melt-quenched amorphous Hf31.5Mg6O49.4N13.1 by r2SCAN with HSE06's shift (remark: a learned potential made the glass) => theoretical Eg (Tauc) 3.93 eV, index of refraction at 633 nm 2.194
melt-quenched amorphous Si27.7K11.3O61 by r2SCAN with HSE06's shift (remark: a learned potential made the glass) => theoretical Eg (Tauc) 6.13 eV, index of refraction at 633 nm 1.468
amorphous Zr45Ta32Hf23 oxide by r2SCAN with HSE06's shift (remark: a learned potential made the glass) => theoretical Eg (Tauc) 4.82 eV, index of refraction at 633 nm 2.138
melt-quenched amorphous Hf22.3Si11O66.7 by r2SCAN with HSE06's shift (remark: a learned potential made the glass) => theoretical Eg (Tauc) 5.76 eV, index of refraction at 633 nm 1.886
melt-quenched amorphous Hf31.4Y2.4O66.3 by r2SCAN with HSE06's shift (remark: a learned potential made the glass) => theoretical Eg (Tauc) 5.49 eV, index of refraction at 633 nm 2.095
melt-quenched amorphous Ti17.1Al14.3Hf4.3O64.3 by r2SCAN with HSE06's shift (remark: a learned potential made the glass) => theoretical Eg (Tauc) 4.11 eV, index of refraction at 633 nm 2.109
melt-quenched amorphous Al24.3Zr17.6O30.8N27.3 by r2SCAN with HSE06's shift (remark: a learned potential made the glass) => theoretical Eg (Tauc) 3.43 eV, index of refraction at 633 nm 2.238
amorphous In56Ga29Zn10W5 oxide by r2SCAN with HSE06's shift (remark: a learned potential made the glass) => theoretical Eg (Tauc) 2.63 eV, index of refraction at 633 nm 2.066
amorphous Y39Ta36Ti25 oxide by r2SCAN with HSE06's shift (remark: a learned potential made the glass) => theoretical Eg (Tauc) 4.60 eV, index of refraction at 633 nm 2.125
melt-quenched amorphous Zr24.3Ti9O66.7 by r2SCAN with HSE06's shift (remark: a learned potential made the glass) => theoretical Eg (Tauc) 4.37 eV, index of refraction at 633 nm 2.253
melt-quenched amorphous InGeTeS (atomic ratio In:Ge:Te:S = 18:9:66:7) by r2SCAN with HSE06's shift (remark: a learned potential made the glass; this method failed a lab check: Tauc gap, between like materials) => theoretical Eg (Tauc) 0.683 eV
amorphous Hf86Zr14 oxynitride with 12% N by r2SCAN with HSE06's shift (remark: a learned potential made the glass) => theoretical Eg (Tauc) 4.14 eV, index of refraction at 633 nm 2.224
melt-quenched amorphous Si36.1Sr6.9O12.5N44.4 by r2SCAN with HSE06's shift (remark: a learned potential made the glass) => theoretical Eg (Tauc) 4.52 eV, index of refraction at 633 nm 1.917
melt-quenched amorphous La17.4Hf12.7Ti6.2O63.8 by r2SCAN with HSE06's shift (remark: a learned potential made the glass) => theoretical Eg (Tauc) 4.83 eV, index of refraction at 633 nm 2.080
amorphous La79Y21 oxynitride with 38% N by r2SCAN with HSE06's shift (remark: a learned potential made the glass) => theoretical Eg (Tauc) 2.82 eV, index of refraction at 633 nm 2.370
melt-quenched amorphous Hf14.9Zr11.5Al8.3O65.3 by r2SCAN with HSE06's shift (remark: a learned potential made the glass) => theoretical Eg (Tauc) 5.44 eV, index of refraction at 633 nm 2.051